DFT results

Compound & Symmetry & Theory & B$_{0}$ [GPa] \\
\hline
ZrW2TiSi4 & Pmm2 & SevenNet-0 (machine-learned potential) & 178 \\
AlAuS$_{2}$ & #123 & rev-vdW-DF2 & 99 \\